1. orthorhombic ZnRh3Y4 (Pmmm, #47), (0 1 1) slab, terminated by half a layer of YZn over YRh: r2SCAN meta-GGA surface energy 1.44 J/m²
2. orthorhombic KCa4B3O9 (Ama2, #40), nitrogen-on-oxygen substitution, 8c site (0.03, 0.4, 0.29): DD-RSH-CAM transition level above valence band (+2/+1) 1.33 eV, transition level below conduction band (+2/+1) 7.22 eV, transition level above valence band (+1/0) 1.87 eV, transition level below conduction band (+1/0) 6.67 eV, transition level above valence band (0/-1) 4.12 eV, transition level below conduction band (0/-1) 4.42 eV
3. Cu2CdSiSe4 (Pmn21), (110) surface, ending in CdSe over CuSe, from the bulk band edges: HSE06 hybrid DFT ionization potential 5.38 eV
4. Sr2BN2F (Pnma), (001) surface, ending in Sr over N, from the bulk band edges: HSE06 hybrid DFT electron affinity 1.17 eV
5. tetragonal MoMnSr2O6 (I4/m, #87), (1 0 1) slab, terminated by half a layer of Mn over O: r²SCAN+U filled surface states above valence top 0.14 eV, tensile surface stress averaged over directions -1.2 N/m
6. orthorhombic ordered Cd0.2Zn0.8Te0.8S0.2 (Imm2, #44), nitrogen-on-sulfur substitution: r²SCAN+rVV10 with HSE06 band edges transition level above valence band (0/-1) 0.05 eV, transition level below conduction band (0/-1) 1.97 eV
7. hexagonal AgBaP (P6_3/mmc, #194), (0001) slab, terminated by half a layer of Ba over AgP: r²SCAN+rVV10 (remark: The ionisation energy lies outside the usual range, so it may be wrong) work function 1.59 eV
8. Zn4OS3 (P-43m), (100) surface, ending in half a plane of Zn over OS, from the bulk band edges: HSE06 hybrid DFT electron affinity 3.75 eV
9. monoclinic AlCs3P2 (P2_1/c, #14), (1 0 0) slab, terminated by Cs over Cs, from the bulk band edges: HSE06 hybrid DFT (remark: The ionisation energy lies outside the usual range, so it may be wrong) electron affinity 0.46 eV
10. tetragonal AlMg2AgSe4 (I-42m, #121), fluorine-on-selenium substitution: r²SCAN+rVV10 with HSE06 band edges zero phonon line (hole capture at charge -1) 1.65 eV, relaxation energy (hole capture at charge -1) 0.64 eV, mean phonon energy (hole capture at charge -1) 26 meV, lower bound on the Huang Rhys factor (hole capture at charge -1) 24.6, classical barrier to nonradiative capture (hole capture at charge -1) 0.40 eV, emission peak if radiative (hole capture at charge -1) 1.01 eV
11. orthorhombic ordered W0.5Mo0.5Se2 (Cmm2, #35), fluorine-on-selenium substitution, 4e site (0, 0.12, 0.33): r²SCAN+rVV10 with HSE06 band edges transition level above valence band (+1/0) 0.77 eV, transition level below conduction band (+1/0) 0.73 eV, transition level above valence band (0/-1) 1.39 eV, transition level below conduction band (0/-1) 0.11 eV
12. NdAu2Ge2 (I4/mmm), (001) surface, ending in half a plane of Au over Ge: r2SCAN meta-GGA surface energy 0.71 J/m²
13. tetragonal CrCaSi4O10 (P4/ncc, #130), (0 0 1) slab, terminated by half a layer of Ca over CrO4, from the bulk band edges: r²SCAN+U electron affinity 0.68 eV
14. rhombohedral Y2C3N6 (R-3c, #167), (11-20) slab, terminated by CN4 over 2 C: r2SCAN meta-GGA surface energy 0.68 J/m²
15. half-Heusler PdYSb (F-43m, #216), nitrogen-on-antimony substitution: r²SCAN with HSE06 band edges unpaired electrons (charge 0) 0.00, unpaired electrons (charge -1) 1
16. tetragonal CoLaAsN (P4/nmm, #129), (1 0 1) slab, terminated by AsN over Co: r2SCAN meta-GGA outer atoms move out from slab middle (N) -0.55 Å, outer atoms move out from slab middle (As) 0.05 Å
17. tetragonal CuBaSF (P4/nmm, #129), (1 0 2) slab, terminated by CuF over Ba, from the bulk band edges: HSE06 hybrid DFT ionization potential 3.86 eV
18. monoclinic RuYSr2O6 (P2_1/c, #14), (1 0 -1) slab, terminated by O over O and O, from the bulk band edges: r2SCAN meta-GGA electron affinity 4.22 eV
19. 2H-WSe2 (P6_3/mmc, #194), pair made of a vacancy on the tungsten sublattice and a niobium-on-tungsten substitution: HSE06 hybrid DFT (remark: shallow levels aren't counted) highest stable charge 0 e, lowest stable charge -3 e
20. rock salt ErP, (1 0 0) slab, terminated by ErP over ErP: r2SCAN meta-GGA outer atoms move out from slab middle (Er) -0.10 Å, outer atoms move out from slab middle (P) 0.05 Å
21. orthorhombic Fe2Y5Te2 (Cmcm, #63), (0 1 0) slab, terminated by 2 Y over Fe: r²SCAN+rVV10 outer atoms move out from slab middle (Y) -0.25 Å
22. monoclinic TaTeS (P2_1/m, #11): r²SCAN+rVV10 exfoliation energy 19.7 meV/Å², exfoliation energy 71 meV/atom, exfoliation energy from a better stacking 23.3 meV/Å², layer states at Fermi level 0.35 per eV per atom, layer work function 4.69 eV
23. monoclinic ordered Hf0.5Zr0.5O2 (Pc, #7), lanthanum-on-zirconium substitution, alloy in an ordered configuration: HSE06 hybrid DFT (remark: shallow levels aren't counted) lowest stable charge -1 e
24. Ruddlesden-Popper MnSr2O4, (1 1 0) slab, terminated by half a layer of O over Sr2MnO2, from the bulk band edges: HSE06 hybrid DFT ionization potential 6.58 eV
25. rhombohedral BaHfB2O6 (R-3c, #167), vacancy on the boron sublattice, in the growth limit that most favours this defect: r²SCAN with HSE06 band edges (remark: further charges may be stable) formation energy with Fermi level in mid gap 2.26 eV
26. orthorhombic DyCs2Cl5 (Pnma, #62), (0 0 1) slab, terminated by Cs over Cl and 2 Cl, from the bulk band edges: r²SCAN+rVV10 (remark: 4f levels left out) electron affinity 1.32 eV
27. tetragonal CuYOSe (P4/nmm, #129), magnesium-on-copper substitution: HSE06 hybrid DFT transition level above valence band (+1/-1) 2.28 eV, transition level below conduction band (+1/-1) 0.15 eV
28. orthorhombic Pd4La3Ge4 (Immm, #71), (0 1 0) slab, terminated by Pd4La3Ge4 over Pd4La3Ge4: r2SCAN meta-GGA tensile surface stress averaged over directions 0.9 N/m
29. cubic Y2O3 (Ia-3, #206), pair made of a germanium-on-yttrium substitution and a germanium-on-yttrium substitution: PBE0 (remark: some electrons of Ge_Y–Ge_Y(-4) may be the host's own; the host may rearrange around Ge_Y–Ge_Y(-4)) metastable transition level above valence band (-3/-4) 5.60 eV
30. Ba4SeS3 (Cmmm), Ba vacancy, site 4j at 0 0.25 0.5, in the growth that favours it most: r²SCAN+rVV10 with HSE06 band edges (remark: further charges may be stable) formation energy with Fermi level at valence band top (charge +3) 1.19 eV, formation energy with Fermi level at valence band top (charge +2) 1.16 eV, formation energy with Fermi level at valence band top (charge +1) 2.22 eV, formation energy with Fermi level at valence band top (charge 0) 3.31 eV, formation energy with Fermi level at valence band top (charge -1) 3.44 eV, formation energy with Fermi level at valence band top (charge -2) 4.50 eV
31. monoclinic Ir3Ta2MgSb3 (Cc, #9), vacancy on the magnesium sublattice: r²SCAN with HSE06 band edges unpaired electrons (charge 0) 0.00, unpaired electrons (charge -1) 1, unpaired electrons (charge -2) 0.00
32. Rb2PbO3 (Pnma), Cr on Pb's site, in the growth that favours it most: r²SCAN with HSE06 band edges (remark: further charges may be stable) formation energy with Fermi level at valence band top (charge +1) -0.35 eV, formation energy with Fermi level at valence band top (charge 0) 1.77 eV